Simulation summary

[HSE06] α-alumina (space group R-3c), nearest-neighbor Hf_Al–Va_O pair, in its lowest form at each charge (remark: the spin is unsure; not checked against measurements): Ω_rel for q = -1 with E_F at the valence-band maximum = 9.9 Å³, relaxation volume of the defect with charge -1, electron chemical potential at the CBM = 1.7 Å³